{"compound": "GeSb2O6", "space_group": "P312", "method": "r²SCAN+D4", "energy of formation [eV/atom]": -1.56}
{"compound": "brucite-type Co(OH)2", "method": "HSE06", "energy of formation [eV/atom]": -1.23, "measured": "formation enthalpy -539.7 kJ/mol (298 K, pink form)"}
{"compound": "Sc2S3", "space_group": "Pbcn", "method": "r²SCAN+rVV10", "energy of formation [eV/atom]": -2.14, "measured": "Sc2S3 (Fddd): formation enthalpy -1171.5 kJ/mol, or -2.4284 eV/atom (298 K)"}
{"compound": "NbAl intermetallic", "space_group": "Fd-3m", "method": "PBE", "energy of formation [eV/atom]": -0.07}
{"compound": "YHS", "space_group": "P63/mmc", "method": "HSEsol", "energy of formation [eV/atom]": -1.79}
{"compound": "Sn2SeS", "space_group": "Pmc21", "method": "PBE", "energy of formation [eV/atom]": -0.44}
{"compound": "PtCuSi", "space_group": "Pnma", "method": "r2SCAN", "energy of formation [eV/atom]": -0.39}
{"compound": "potassium iridium tantalum oxide KIrTaO6", "space_group": "Imm2", "method": "r²SCAN+rVV10", "energy of formation [eV/atom]": -1.89}